An O atom (bonded to 1 In and 2 Ga; 3.64 Å from the defect) at interstitial H (charge +1; as a hydroxyl; nearest metals Ga at 2.5 Å, Ga at 2.5 Å, Zn at 2.6 Å, In at 2.9 Å and In at 3.2 Å) in amorphous InGaZnO4 of low density (4.75 g/cm³) was studied in DFT-r2SCAN (remark: not checked against measurements; a learned potential made the glass; the structure isn't a minimum in HSE06; without the cell's charged background, about 0.2 eV higher per unit of positive charge; with the core hole its sign may differ), where its initial-state ΔBE(O 1s) vs. the O mean in the defect-free film equals 0.29 eV and its initial-state chemical shift of the O 1s XPS binding energy from the same atom's defect-free value equals 0.15 eV.
Within DFT-HSE06, Mo on Hf's site in free-standing monolayer 1T-HfS2 (remark: such values missed their lab check) is found to have an E(0/+) - E_VBM of 0.34 eV, an E_CBM - E(0/+) of 1.85 eV, a vacuum-aligned ε(+1/0) of -6.72 eV, an E(-/0) - E_VBM of 0.98 eV, an E_CBM - E(-/0) of 1.20 eV and a vacuum-aligned ε(0/-1) of -6.07 eV.
Within transition-state theory on ωB97M-V//r2SCAN+rVV10, the reaction O-H* + Hf(OiPr)4 → O-Hf(OiPr)3* + iPrOH (Hf(OiPr)4 = tetraisopropoxohafnium) at a full inhibitor layer of bis(dimethylamino)dimethylsilane (bound by SiMe2(NMe2)2 + H* → SiC4H12N* + C2H7N; 2.1 per nm²) on a-SiO2 with an OH site density of 4.1 sites/nm² (A = 1.45 nm², P = 10 Pa) (remark: not checked against measurements; an unconfirmed saddle; one patch of a glass that a learned potential made; the separated products may be too high; the slab has a lower form; with estimated vibrations) is found to have a log10 of the net rate per site in s⁻¹ at 150 °C, ignoring competing reactions of 0.6, a log10 of the net rate per site in s⁻¹ at 250 °C, ignoring competing reactions of -0.5 and a log10 of the net rate per site in s⁻¹ at 350 °C, ignoring competing reactions of -1.2.
The etch step CH3F(g) → CH3 (on 1 O) + F (on 1 W) (CH3F breaking its C-F bond) on bare (001) surface of monoclinic WO3 (1.08 nm² slab cell) was studied in rev-vdW-DF2//r2SCAN+rVV10 (remark: not checked against measurements), where its initial-state adsorption energy E_ads (negative values indicate binding) equals -0.61 eV and its product energy with respect to the separated reactants equals -0.68 eV.
cyclo[C(CH3)CH2CH2CHCH] adsorbed on Al/Sc-terminated Al3Sc(111) was studied in rev-vdW-DF2, where its shortest C–Sc bond length between adsorbate and surface equals 2.44 Å, its shortest C–Al bond length between adsorbate and surface equals 2.23 Å and its d_max(C-C) within the adsorbate equals 1.56 Å.
Within LAK on r2SCAN geometries, an O atom (bonded to 1 In, 1 Ga and 1 Zn; 3.00 Å from the defect) at an O vacancy (charge +2; the missing O was bonded to 3 Ga; nearest metals Ga at 2.0 Å, Ga at 2.1 Å, Ga at 2.2 Å, Zn at 2.7 Å and Zn at 3.1 Å) in amorphous In-Ga-Zn oxide (In:Ga:Zn = 1:2:1) (remark: such values missed their lab check; a learned potential made the glass) is found to have a ¹⁷O quadrupolar coupling constant C_Q of 5.45 MHz.
W on Mg's site in rutile MgF2 [P42/mnm] was studied in DD-RSH-CAM, where its 300 K emission peak width (FWHM) for capture of a CBM electron by the +2 charge state equals 0.93 eV.
Within DFT-PBEsol, a N_i center in cubic boron arsenide [F-43m] (charge state +1) (remark: from a small supercell, whose images affect the defect strongly; rough, as an atom is too loosely held to be harmonic; rough, as its distortion may be an artifact of one k-point) is found to have a spring constant for stretching between nitrogen and the closest boron atom of 34.6 eV/Å² and a stretching force constant between nitrogen and each of its 2 nearest arsenic atoms of 10.9 eV/Å².
Pt2Si3 [P63/mmc] (r2SCAN structure) was studied in PBEsol + Boltzmann transport with a constant mean free path (remark: the same calculation in r2SCAN missed its lab check), where its apparent carrier concentration from the magnitude of the mean Hall coefficient at 295 K equals 3.94 ×10²² cm⁻³ and its 295 K Hall mobility per nm of MFP equals 1.20 cm²/(V s).
The reaction InCl3(PMe3)2* + 3 H* (on O) → In vacancy holding 3 H + InCl3(PMe3)2(g) at a top In atom (originally bonded to 5 O) on clean bixbyite In2O3(111) (1.78 nm² slab cell) was studied in r2SCAN+rVV10 (remark: not checked against measurements; a state may be metastable), where its energy change on desorption of the etch product equals 2.73 eV.
Within r2SCAN on r2SCAN+rVV10 geometries, the reaction Si-H + H2O → Si-OH + H2 of one molecule with one Si-H bond in hydrogenated amorphous silicon nitride (SiN:H) with 20% H (modelled as Si44N62H26) (at the bond with the lowest transition state found) (remark: barely checked against measurements; the glass is a bond-switching model; probably about 0.2 eV too low, to judge by coupled cluster on molecules) is found to have an activation energy Ea from the lowest-energy pre-reaction state at the bond of 0.48 eV.
lone tantalum adatom on suspended monolayer 1H-MoSe2 with one oxygen dopant replacing an Se atom of the upper face was studied in rev-vdW-DF2 on r2SCAN+rVV10 geometries (remark: the same calculation in r2SCAN+rVV10 missed its lab check; the atom pulls one of the sheet's from its place; a lower state that displaces an atom of the sheet isn't counted), where its maximum binding energy over all sites, relative to the free atom (positive = bound) equals 5.37 eV and its energy at the most stable site relative to an adatom on the pristine sheet equals -3.03 eV.
An O atom (bonded to 3 In; 3.69 Å from the defect) at interstitial H (charge -1; as a hydroxyl; nearest metals Zn at 2.5 Å, In at 2.6 Å, Ga at 2.6 Å, Zn at 2.6 Å and Zn at 2.7 Å) in amorphous In-Ga-Zn-O (In:Ga:Zn = 2:1:2) was studied in LAK on r2SCAN geometries (remark: such values missed their lab check; a learned potential made the glass; it may ionize in a larger cell; metals trap two of the electrons, and in HSE06 such forms are almost never as stable as charge +1), where its ¹⁷O quadrupolar coupling constant C_Q equals 5.79 MHz.
An In atom (bonded to 5 O; 2.72 Å from the defect) at interstitial H (charge +1; as a hydroxyl; nearest metals Zn at 2.3 Å, In at 2.5 Å, Zn at 2.6 Å, In at 2.7 Å and Zn at 3.2 Å) in amorphous In-Ga-Zn-O (In:Ga:Zn = 1:1:2) was studied in LAK on r2SCAN geometries (remark: such values missed their lab check, which had only other elements; a learned potential made the glass), where its nuclear quadrupole interaction constant C_Q(¹¹⁵In) equals 194 MHz.
Sc3PbB [Pm-3m] (r2SCAN lattice parameters and atomic positions) was studied in DFT-HSE06, where its Sharvin conductance per unit area through the (001) plane equals 0.0790 ×10¹⁵ S/m², its Sharvin conductance per unit area through the (110) plane equals 0.0772 ×10¹⁵ S/m² and its Sharvin conductance per unit area through the (111) plane equals 0.0796 ×10¹⁵ S/m².
Within scalar-relativistic r2SCAN, a free pair of neutral vanadium and arsenic atoms (lowest state found, positive when the dipole vector (− to +) points toward As) is found to have a permanent dipole moment (PDM) at R = 2 Å of -3.83 D.